DFT results

r2SCAN predicts that tetragonal AlZn2SrGe [#107] has a mean Bader basin volume (Sr) of 18.9 Å³, a mean Bader basin volume (Zn) of 20.0 Å³, a mean Bader basin volume (Al) of 15.1 Å³ and a mean Bader basin volume (Ge) of 27.8 Å³.

r2SCAN gives hexagonal Al9Mn3Ge [#194] a nearest neighbours (Mn–Al) of 2.44 Å and a nearest neighbours (Mn–Ge) of 2.48 Å.

r2SCAN predicts that La2Ir3AuSb4 [P-4m2] has an energy of formation of -0.73 eV per atom.

r2SCAN predicts that orthorhombic CoMn5Ti6 [#71] has a shear modulus of 65.8 GPa, a Young's modulus of 160 GPa, a Poisson ratio of 0.22, a density of 6.38 g/cm³, a hydrostatic bulk modulus of 94.3 GPa and a universal anisotropy index of 0.21.

r2SCAN gives Lu3Ir2Hg [P4/mmm] a volume of 20.2 Å³ per atom.

r2SCAN predicts that CoNi2Pt [I4/mmm] has a states at the Fermi level of 1.05 per eV per atom.

r2SCAN predicts that FeNiPt [Amm2] has a states at Fermi level with spin-orbit coupling of 0.60 per eV per atom and a cohesive energy with spin-orbit coupling of 5.00 eV/atom.

r2SCAN gives orthorhombic Pd2Mg5Sc [#71] an interband ε2 (3 eV) of 7.9 and an interband ε2 (5 eV) of 4.1.

r2SCAN predicts that Ba3Cu2O5 [Immm] has a mean spins with what they induce (Cu) of 0.53 μB.

r2SCAN predicts that tetragonal InCu2Gd2 [#127] has a volume of 21.6 Å³ per atom.

r²SCAN+rVV10 gives triclinic BiXeF9 [#2] a quadrupole coupling size (Xe) of 713 MHz and a highest NQR line (Xe) of 357 MHz.

r2SCAN predicts that B2 RhY [#221] has a colour CIELAB (L*) of 72, a colour CIELAB (a*) of 7, a colour CIELAB (b*) of 15 and a colour CIELAB (C*) of 17.